Computed values

1. stibnite antimony trisulfide (Pnma), niobium-for-antimony substitution (Nb_Sb), at the 4c position, 5 × S at ⟨d⟩ = 2.70 Å: r2SCAN+rVV10 nearest-neighbour Nb–S distance, charge state +2 2.37 Å, Nb dopant offset from the lattice site at q = +2 0.16 Å, nearest-neighbour Nb–S distance, charge state +1 2.45 Å, Nb dopant offset from the lattice site at q = +1 0.16 Å, nearest-neighbour Nb–S distance, charge state 0 2.50 Å, Nb dopant offset from the lattice site at q = 0 0.24 Å